Calculated properties

compound; system; theory; remark; C_Q (e²qQ/h) of ¹⁷O [MHz]
low-density a-InGaZnO4 model with ρ = 5.53 g·cm⁻³; O atom (bonded to 1 In, 1 Ga and 1 Zn at 1.81 to 2.16 Å), defect-free, quenched sample 1; r2SCAN with semicore states; "such values missed their lab check; a learned potential made the glass; the sign means little, as η is near 1"; -3.42